DFT (r2SCAN) gives the (10-10) surface of Mg2PdGa3 [P63/mmc] (9.0 Å film) a mean nearest-neighbour (NN) spacing of 2.709 Å, a height difference between the highest and lowest nuclei in the film of 8.068 Å and a separation of the closest pair of atoms of 2.540 Å.

DFT-PBEsol gives a film, in (001) orientation, of Mg<sub>5</sub>TiIr<sub>6</sub> (roughly 13 Å in thickness, a {110} face of the cubic parent, outermost magnesium substituted with cadmium) a mean nearest-neighbour (NN) spacing of 2.611 Å, a thickness between the outermost atoms of 11.96 Å and a nearest-neighbour separation between a substitutional atom and the host film of 2.697 Å.

DFT-PBEsol predicts that the (10-10) face of C14 Laves phase UNi<sub>2</sub> (8.4 Å thick film) has a mean nearest-neighbour (NN) spacing of 2.503 Å, a height difference between the highest and lowest nuclei in the film of 6.987 Å and a separation of the closest pair of atoms of 2.365 Å.

DFT-PBEsol predicts that the (001) face of CuSbTe [Pnma] (9.0 Å thick film) has a mean nearest-neighbour (NN) spacing of 2.485 Å, a height difference between the highest and lowest nuclei in the film of 7.843 Å and a separation of the closest pair of atoms of 2.415 Å.

DFT-PBEsol gives the (10-10) face of CePtIn [P-62m] (13.0 Å thick film) a mean nearest-neighbour (NN) spacing of 2.829 Å, a height difference between the highest and lowest nuclei in the film of 11.46 Å and a separation of the closest pair of atoms of 2.734 Å.

DFT (r2SCAN) predicts that the (0001) face of Pt<sub>6</sub>Zn<sub>8</sub>Al [R-3] (10.3 Å thick film) has a mean nearest-neighbour (NN) spacing of 2.540 Å, a height difference between the highest and lowest nuclei in the film of 8.711 Å and a separation of the closest pair of atoms of 2.506 Å.

DFT-PBEsol gives a (110) film of SrCaAg2 (about 11 Å thick, with Y for the outermost Ca) a mean nearest-neighbour (NN) spacing of 3.018 Å, a thickness between the outermost atoms of 8.496 Å and a nearest-neighbour separation between a substitutional atom and the host film of 2.883 Å.

DFT (r2SCAN) gives the (10-10) face of ScPt<sub>2</sub>Zn [P6<sub>3</sub>/mmc] (11.1 Å thick film) a mean nearest-neighbour (NN) spacing of 2.587 Å, a height difference between the highest and lowest nuclei in the film of 9.675 Å and a separation of the closest pair of atoms of 2.500 Å.

hybrid DFT (HSE06) predicts that the (11-20) face of MgLa<sub>2</sub>SnO<sub>6</sub> [R-3] (5.7 Å thick film) has a mean nearest-neighbour (NN) spacing of 2.055 Å, a height difference between the highest and lowest nuclei in the film of 5.047 Å and a separation of the closest pair of atoms of 1.958 Å.

DFT (r2SCAN) predicts that the (11-20) surface of TaMo6 [R-3] (5.9 Å film) has a mean nearest-neighbour (NN) spacing of 2.606 Å, a height difference between the highest and lowest nuclei in the film of 4.815 Å and a separation of the closest pair of atoms of 2.601 Å.

DFT (r2SCAN) predicts that the (110) face of Ti<sub>2</sub>Nb<sub>2</sub>CN<sub>3</sub> [P4/mmm] (8.6 Å thick film) has a mean nearest-neighbour (NN) spacing of 2.109 Å, a height difference between the highest and lowest nuclei in the film of 6.794 Å and a separation of the closest pair of atoms of 2.005 Å.

DFT-PBEsol gives the (10-11) face of Zr<sub>6</sub>Mn<sub>7</sub> [R-3m] (8.4 Å thick film) (remark: doubtful) a mean nearest-neighbour (NN) spacing of 2.505 Å and a height difference between the highest and lowest nuclei in the film of 7.853 Å.